r²SCAN+rVV10 run on bare Ru(0001), reaction Ru(chd)(CO)3 → Ru(chd)(CO)2* + CO* (Ru(chd)(CO)3 = tricarbonyl(1,3-cyclohexadiene)ruthenium) at a full inhibitor layer of aniline (bound by aniline → C6H6N* + ½ H2; 1.9 per nm²), 1.57 nm² cell (remark: not checked against measurements) finished: ΔE_rxn (separated reactants → adsorbed products) = -4.47 eV
LDA run on 8-formula-unit BaTiO3 perovskite supercell with 7 Zr substituted for Ti, one quasi-random supercell, stress: none, space group: R-3, pseudocubic axes: a ≤ b ≤ c (remark: not checked against measurements) finished: lattice parameter a = 4.121 angstrom, lattice parameter b = 4.121 angstrom, c-axis lattice constant = 4.121 angstrom, Vf.u. = 70.00 Å^3, mean bridging-anion bond angle between neighbouring octahedra = 171.7 degrees, maximum absolute deviation of the lattice angles α, β, γ from 90° = 0.1 degrees
r2SCAN run on α-alumina in R-3c, V_O, charge state +2 (remark: such values missed their lab check, which had only other elements) finished: average initial-state Al 2p core-level shift (CLS, binding-energy scale) from pristine bulk for 2 atoms in the shell 2.2 Å from the defect center, lower in value of the shell's 2 environments = 0.98 eV, aluminum 2p initial-state chemical shift in binding energy, referenced to the perfect lattice and averaged over the 2 atoms in the higher-valued of 2 distinct sets lying 2.2 Å from the centre of the defect = 1.05 eV
r²SCAN-D4//PBE0-D3(BJ) run on the gas-phase reaction PCl2 → PCl + Cl finished: bond dissociation energy at 298 K (as an enthalpy) = 330.0 kJ/mol
r²SCAN-D4//ωB97X-D3(BJ) run on gaseous Nb(NtBu)(NEt2)3, name: (tert-butylimido)tris(diethylamido)niobium (TBTDEN) (remark: not checked against measurements) finished: ionization energy without geometry relaxation = 6.49 eV, ionization energy (adiabatic) = 6.39 eV, electron affinity (adiabatic) = -0.05 eV, vertical detachment energy of the anion = 0.60 eV
RPBE//rev-vdW-DF2 run on adsorbed HF + adsorbed O → adsorbed OH + adsorbed F over Rh(211) (remark: not checked against measurements) finished: reaction energy E_rxn, non-interacting separate adsorbates = -0.66 eV
r²SCAN on HSE06 geometries run on rutile germanium dioxide, nearest-neighbor N_O–H_i pair, charge +1, spin 1/2, about Cs symmetry, nucleus: N with 3 Ge at 1.90 to 1.95 Å, part of the defect and with the most spin finished: e²Qq/h (¹⁴N) = 3.44 MHz, local spin population from Voronoi analysis = 0.871 electrons
transition-state theory on HSE06-D3(BJ)//r²SCAN+rVV10 run on amorphous HfO2 surface bearing 6.7 OH groups per nm², H2O adsorbed on a full inhibitor layer of methoxytrimethylsilane (bound by SiMe3(OMe) + H* → SiC3H9* + CH4O; 2.5 per nm²), lateral cell area 1.19 nm², under 10 Pa of gas (remark: r2SCAN+rVV10 missed its lab check on layers' densities and losses; one patch of a glass that a learned potential made) finished: log10 θeq of the intact molecule at 250 °C, neglecting reactions = -4.3